VBa<sub>2</sub>O<sub>4</sub> (P2<sub>1</sub>/c) by r2SCAN -> B<sub>0</sub> 69 GPa
Ti<sub>2</sub>CoSe<sub>4</sub> (C2/m) by r2SCAN -> B<sub>0</sub> 71 GPa
InCuHo (P-62m) by r2SCAN -> B<sub>0</sub> 86 GPa
La16OsO16Se3S8 (Cm) by r2SCAN -> B<sub>0</sub> 75 GPa